Relaxed structures from a DFT study of Ga on Al's site next to Zr on Al's site in AlN (P63mc)

They can include metastable forms, forms that only their symmetry keeps from distorting, and reference structures, such as a clean host or a free molecule. Many lattices were held, and may come from another functional. Learned potentials proposed many of the starting structures, and made any amorphous part.

A supercell with the defect (78 Al, 1 Ga, 80 N and 1 Zr atoms, charge +1), relaxed in r2SCAN:
160
Lattice="-12.4285 0 0 6.2142 -5.3817 9.9579 -1.5536 13.4542 0" pbc="T T T"
Al -12.434 1.806 0.005
Al -9.308 1.807 0.004
Al -6.214 1.792 -0.001
Al -3.114 1.801 0.004
Al -10.876 4.483 0
Al -7.764 4.491 0.014
Al -4.662 4.482 0.001
Al -1.555 4.485 0
Al -12.428 7.167 0.001
Al -9.317 7.172 0.011
Al -6.216 7.176 0.012
Al -3.109 7.164 0.002
Al -1.559 9.821 0.038
Al -10.87 9.856 0.001
Al -4.662 9.866 0.002
Ga -12.394 12.58 0.041
Al -9.306 12.56 0.006
Al -6.221 12.561 0.005
Al -3.148 12.577 0.039
N -7.77 -0.899 1.901
N -4.66 -0.898 1.9
N -1.559 -0.892 1.916
N -9.323 1.788 1.898
N -6.214 1.786 1.897
N -3.105 1.792 1.9
N 0 1.792 1.9
N -10.879 4.481 1.896
N -7.767 4.488 1.925
N -4.657 4.48 1.897
N -1.553 4.483 1.898
N -9.318 7.174 1.923
N -6.216 7.175 1.923
N -3.104 7.176 1.896
N -0.002 7.178 1.895
N -10.881 9.871 1.896
N -7.768 9.872 1.895
N -4.655 9.871 1.897
N -1.554 9.86 1.915
N -10.874 -0.895 1.971
Al -10.878 0.909 2.511
Al -7.768 0.895 2.491
Al -4.658 0.895 2.49
Al -1.554 0.903 2.503
Al -9.331 3.581 2.479
Al -6.203 3.577 2.477
Al -3.103 3.585 2.49
Al -0.004 3.587 2.491
Al -10.885 6.272 2.477
Al -7.767 6.279 2.511
Al -4.65 6.271 2.477
Al -1.552 6.276 2.485
Al -9.323 8.982 2.477
Al -6.212 8.984 2.477
Al -3.11 8.965 2.497
Al 0.003 8.967 2.498
Al -10.866 11.657 2.51
Al -7.767 11.664 2.491
Al -4.665 11.663 2.499
Al -1.563 11.656 2.507
N -9.322 -1.788 4.4
N -6.213 -1.788 4.39
N -3.103 -1.786 4.391
N -0.005 -1.795 4.399
N -7.769 0.896 4.39
N -4.654 0.892 4.388
N -1.552 0.901 4.397
N 1.546 0.899 4.401
N -9.337 3.573 4.376
N -6.198 3.571 4.374
N -3.103 3.584 4.39
N -0.002 3.587 4.391
N -4.641 6.27 4.374
N -1.551 6.274 4.381
N 1.537 6.271 4.373
N -9.326 8.992 4.373
N -6.208 8.993 4.374
N -3.106 8.97 4.39
N 0 8.971 4.393
N -7.766 6.279 4.473
Al -7.767 4.422 4.916
Al -9.373 7.207 4.916
Al -6.159 7.208 4.916
Al -7.767 -0.897 4.983
Al -4.657 -0.897 4.982
Al -1.552 -0.89 4.987
Al 1.547 -0.896 4.984
Al -9.327 1.779 4.98
Al -6.207 1.776 4.974
Al -3.105 1.792 4.983
Al -0.003 1.796 4.989
Al -4.654 4.477 4.966
Al -1.553 4.484 4.978
Al 1.548 4.481 4.971
Al -3.092 7.177 4.969
Al -0.011 7.177 4.973
Al -7.768 9.876 4.967
Al -4.648 9.882 4.975
Al -1.554 9.869 4.985
Al 1.545 9.878 4.981
N -7.767 4.314 6.819
N -6.066 7.262 6.821
N 2.966 7.26 6.82
N -6.216 -3.594 6.871
N -3.078 -3.555 6.871
N 0 -3.58 6.881
N 3.085 -3.561 6.877
N -7.768 -0.905 6.88
N -4.654 -0.907 6.882
N -1.547 -0.883 6.885
N 1.543 -0.896 6.883
N -6.2 1.755 6.875
N -3.106 1.792 6.883
N -0.001 1.799 6.887
N 3.095 1.757 6.879
N -4.665 4.483 6.873
N -1.554 4.485 6.881
N 1.56 4.488 6.88
N -3.075 7.185 6.865
N -0.025 7.184 6.871
Zr -7.766 6.278 7.375
Al -6.213 -1.789 7.468
Al -3.091 -1.775 7.476
Al -0.004 -1.791 7.475
Al 3.096 -1.777 7.47
Al -7.767 0.882 7.468
Al -4.647 0.88 7.475
Al -1.551 0.903 7.479
Al 1.538 0.884 7.476
Al -6.177 3.52 7.468
Al 3.072 3.522 7.471
Al -3.101 3.58 7.471
Al -0.005 3.585 7.474
Al -4.584 6.276 7.456
Al -1.551 6.278 7.47
Al 1.485 6.28 7.471
Al -6.175 9.041 7.457
Al -3.097 8.976 7.466
Al -0.009 8.978 7.468
Al 3.071 9.034 7.471
N -4.659 -4.433 9.344
N -4.618 6.255 9.343
N -1.555 -4.487 9.366
N 1.554 -4.485 9.367
N 4.659 -4.484 9.365
N -6.217 -1.791 9.365
N -3.1 -1.784 9.377
N -0.003 -1.794 9.378
N 3.106 -1.791 9.369
N -4.656 0.897 9.376
N -1.551 0.9 9.382
N 1.548 0.896 9.378
N 4.661 0.897 9.367
N -6.216 3.586 9.362
N -3.105 3.582 9.372
N 0.002 3.588 9.374
N 3.104 3.58 9.364
N -7.814 6.252 9.434
N -1.549 6.278 9.367
N 1.548 6.281 9.364
Al -1.553 4.486 9.957

A supercell with the defect (79 Al, 80 N and 1 Zr atoms, charge +1), relaxed in r2SCAN:
160
Lattice="-12.4285 0 0 6.2142 -5.3817 9.9579 -1.5536 13.4542 0" pbc="T T T"
Al -6.209 1.796 0.001
Al -3.113 1.799 0.001
Al -12.465 1.862 0.003
Al -9.285 1.861 0.003
Al -10.876 4.5 -0.001
Al -7.753 4.499 0.008
Al -4.663 4.481 0.007
Al -1.565 4.503 0.003
Al -12.43 7.173 0
Al -9.308 7.159 0.007
Al -6.211 7.174 0.009
Al -3.122 7.159 0.008
Al -10.837 9.802 0.001
Al -1.591 9.802 0.002
Al -7.756 9.857 0.003
Al -4.672 9.859 0.004
Al -9.252 12.556 0.003
Al -6.214 12.559 0.004
Al -3.176 12.558 0.003
N -7.768 -0.899 1.896
N -4.66 -0.895 1.901
N -1.553 -0.898 1.896
N -9.323 1.796 1.896
N -6.216 1.79 1.898
N -3.105 1.792 1.898
N 0.001 1.797 1.895
N -10.876 4.485 1.897
N -7.765 4.487 1.909
N -4.661 4.484 1.909
N -1.555 4.486 1.9
N -9.317 7.171 1.908
N -6.213 7.175 1.913
N -3.112 7.172 1.909
N 0 7.179 1.897
N -10.873 9.866 1.895
N -7.765 9.866 1.906
N -4.663 9.867 1.907
N -1.555 9.867 1.895
N -10.875 -0.897 1.981
Al -10.876 0.935 2.528
Al -7.766 0.899 2.494
Al -4.66 0.899 2.492
Al -1.556 0.9 2.493
Al -9.322 3.597 2.493
Al -6.213 3.584 2.49
Al -3.105 3.587 2.49
Al -0.002 3.597 2.494
Al -10.877 6.278 2.488
Al -7.763 6.279 2.504
Al -4.664 6.276 2.503
Al -1.553 6.278 2.489
Al -9.316 8.964 2.492
Al -6.214 8.966 2.501
Al -3.113 8.964 2.492
Al 0 8.967 2.493
Al -10.844 11.642 2.528
Al -1.585 11.642 2.528
Al -7.761 11.66 2.494
Al -4.667 11.661 2.495
N -9.317 -1.796 4.406
N -6.215 -1.787 4.389
N -3.106 -1.787 4.389
N -0.005 -1.797 4.406
N -7.771 0.898 4.389
N -4.66 0.898 4.389
N -1.55 0.897 4.388
N 1.552 0.903 4.405
N -9.325 3.585 4.387
N -6.215 3.582 4.387
N -3.102 3.584 4.387
N 0 3.587 4.39
N -7.764 6.28 4.415
N -4.664 6.279 4.414
N -1.55 6.277 4.386
N 1.55 6.277 4.385
N -9.326 8.973 4.386
N -6.214 8.968 4.413
N -3.103 8.972 4.387
N 0 8.973 4.389
Al -7.766 -0.891 4.989
Al -4.66 -0.893 4.98
Al -1.555 -0.891 4.989
Al 1.553 -0.896 4.987
Al -9.32 1.796 4.989
Al -6.214 1.79 4.98
Al -3.105 1.791 4.978
Al -0.004 1.798 4.991
Al -7.769 4.471 4.969
Al -4.658 4.469 4.968
Al -1.553 4.484 4.978
Al 1.551 4.484 4.979
Al -9.333 7.179 4.967
Al -6.214 7.176 5.001
Al -3.096 7.179 4.967
Al 0 7.176 4.975
Al -7.778 9.876 4.969
Al -4.65 9.876 4.97
Al -1.552 9.863 4.99
Al 1.552 9.863 4.99
N -6.23 -3.572 6.866
N -3.091 -3.572 6.866
N 0.002 -3.588 6.886
N 3.105 -3.586 6.886
N -7.773 -0.891 6.882
N -4.66 -0.896 6.879
N -1.548 -0.892 6.882
N 1.552 -0.898 6.882
N -6.215 1.789 6.88
N -3.102 1.786 6.876
N 0.001 1.794 6.884
N 3.103 1.788 6.882
N -7.773 4.463 6.866
N -4.656 4.462 6.865
N -1.552 4.483 6.878
N 1.552 4.484 6.879
N -9.34 7.183 6.864
N -3.089 7.182 6.864
N 0 7.179 6.872
N -6.214 7.176 6.963
Al -7.82 6.248 7.407
Al -4.608 6.246 7.406
Al -6.214 9.033 7.408
Al -6.22 -1.776 7.465
Al -3.1 -1.777 7.467
Al 0.001 -1.792 7.473
Al 3.105 -1.791 7.472
Al -7.772 0.9 7.473
Al -4.658 0.899 7.468
Al -1.549 0.898 7.475
Al 1.55 0.893 7.474
Al -6.214 3.58 7.459
Al -3.095 3.573 7.465
Al 0 3.585 7.472
Al 3.095 3.575 7.468
Al -1.541 6.275 7.462
Al 1.541 6.276 7.462
Al -3.102 8.972 7.462
Al 0 8.968 7.47
Al 3.102 8.974 7.462
N -4.661 -4.315 9.312
N -7.91 6.196 9.312
N -4.519 6.195 9.312
N -1.561 -4.489 9.369
N 1.554 -4.486 9.37
N 4.667 -4.487 9.369
N -6.227 -1.755 9.364
N -3.094 -1.756 9.367
N 0 -1.797 9.374
N 3.106 -1.792 9.372
N -4.659 0.907 9.369
N -1.543 0.898 9.373
N 1.547 0.887 9.374
N 4.654 0.909 9.372
N -6.215 3.597 9.367
N -3.082 3.559 9.367
N 0.002 3.58 9.372
N 3.082 3.56 9.369
N -1.527 6.269 9.364
N 1.527 6.27 9.364
Zr -6.214 7.177 9.871
